Simulation summary

single Cu adatom at a close-packed step of Pt(100) / transition-state theory on PBEsol with r2SCAN+rVV10's prefactor (remark: the same calculation in r2SCAN+rVV10 missed its lab check on barriers) / jump rate per path parallel to the step at its foot, 25 °C 290 s⁻¹ / jump rate per path parallel to the step at its foot, 100 °C 34000 s⁻¹ / jump rate per path parallel to the step at its foot, 250 °C 7.7e+06 s⁻¹ / jump rate per path parallel to the step at its foot, 400 °C 1.6e+08 s⁻¹
single Pt adatom at an A step (with a square microfacet) of Rh(111) / transition-state theory on r2SCAN+rVV10 with PBEsol's prefactor (remark: this method missed its lab check on barriers; the slab's magnetism may be an artefact) / jump rate per path parallel to the step at its foot, 25 °C 18 s⁻¹ / jump rate per path parallel to the step at its foot, 100 °C 3300 s⁻¹ / jump rate per path parallel to the step at its foot, 250 °C 1.3e+06 s⁻¹ / jump rate per path parallel to the step at its foot, 400 °C 3.4e+07 s⁻¹
a single Ti adatom at a B step (with a triangular microfacet) of Mg(0001) / transition-state theory on r2SCAN+rVV10 (remark: this method missed its lab check on barriers; the adatom is metastable, as it's lower once it enters or rearranges the surface; only a scale, as the barrier is under 3 kT) / jump rate per path parallel to the step at its foot, 400 °C 1.6e+11 s⁻¹
lone Al adatom on stepped Zn(0001) at the B step (triangular microfacet) / transition-state theory on r2SCAN+rVV10 (remark: this method missed its lab check on barriers; the adatom is metastable, as it's lower once it enters or rearranges the surface) / jump rate per path parallel to the step at its foot, 25 °C 1.3e+09 s⁻¹ / jump rate per path parallel to the step at its foot, 100 °C 6.5e+09 s⁻¹ / jump rate per path parallel to the step at its foot, 250 °C 4.1e+10 s⁻¹ / jump rate per path parallel to the step at its foot, 400 °C 1.1e+11 s⁻¹